Calculated properties

Crystal	Symmetry	Theory	Remark	ΔH$_{mix}$ relative to InAu$_{3}$Sn (Pmmn) and InAu$_{3}$Sb (Pmmn) [meV per atom]
Au6 In2 Sb1 Sn1	No. 25	MS-B86bl	doubtful: it includes the strain energy of another functional's geometry	-1.355